Within DFT-r2SCAN, monoclinic LiMgTi2TaC2O3 (space group No. 11) is found to have a volume per atom of 10.0 Å3/atom.
Within r²SCAN+rVV10, AlOF (space group R3m) is found to have a volume per atom of 10.4 Å3/atom.